Calculated properties

* 4H-carborundum, F at the C position adjacent to vanadium at the Si position, 4H polytype, charge +1, spin 3/2, on the hexagonal site of C and the quasi-cubic site of Si, about C1 symmetry, nucleus: Si with 3 C at 1.85 to 1.87 Å, 3.16 Å from the atom with the most spin: HSE06 hybrid DFT (remark: this charge is never the stable one; a state with opposed spins is lower; the ground state is unsure) net spin on the atom (in its Voronoi cell) 0.425 electrons, net s spin on the atom (in its PAW sphere) 0.031 electrons, net p spin on the atom (in its PAW sphere) 0.169 electrons, net d spin on the atom (in its PAW sphere) 0.006 electrons
* monoclinic HfO2 (P21/c), Nb on Hf's site next to S on O's site, charge 0, spin 1/2, on the O site with 3 Hf at a mean 2.08 Å, about C1 symmetry, nucleus: Hf with 6 O at 2.04 to 2.34 Å and 1 S at 2.38 Å, 4.41 Å from the atom with the most spin: PBEsol on HSE06 geometries net spin on the atom (in its Voronoi cell) 0.010 electrons